tetragonal BiSn₄Ga₂Au₄Sb (#111)
functional: r2SCAN
remark: doubtful: it includes the strain energy of another functional's geometry
formation energy: -0.01 eV/atom

Ba2SeS3 (P1)
functional: MS2
remark: doubtful: it includes the strain energy of another functional's geometry
formation energy: -1.59 eV/atom

cubic ordered GaSb₀.₇₅P₀.₂₅ (#215)
functional: revPBE+D3(BJ)
remark: doubtful: it includes the strain energy of another functional's geometry
formation energy: -0.10 eV/atom

orthorhombic TaCrSe₄ (#31), atomically thin sheet, 1 layer
functional: rev-vdW-DF2
formation energy: -0.55 eV/atom

orthorhombic Sb₂S₃ (#62), atomically thin sheet, 1 layer
functional: r²SCAN+D3(BJ)
remark: doubtful: it includes the strain energy of another functional's geometry
formation energy: -0.25 eV/atom

rhombohedral ordered Cs₂Sn₀.₅Ge₀.₅Cl₆ (#166)
functional: PBEsol
formation energy: -1.56 eV/atom

rhombohedral ordered AlAs₀.₁₂₅P₀.₃₇₅Sb₀.₅ (#160)
functional: MACE-MPA-0 (machine-learned potential)
formation energy: -0.31 eV/atom

tetragonal NbTaCN (#119)
functional: PET-OMAD-S (machine-learned potential)
formation energy: -0.92 eV/atom

monoclinic AlIn₂Cu₃O₆ (#12)
functional: PBE
formation energy: -1.38 eV/atom

hexagonal NbSe₂ (#194), atomically thin sheet, 1 layer
functional: LDA
formation energy: -0.83 eV/atom

orthorhombic TaLaN₂O (#69)
functional: WC
remark: doubtful: it includes the strain energy of another functional's geometry
formation energy: -2.28 eV/atom

monoclinic Sn₄Ge₃ (#12)
functional: optB88-vdW
remark: doubtful: it includes the strain energy of another functional's geometry
formation energy: 0.24 eV/atom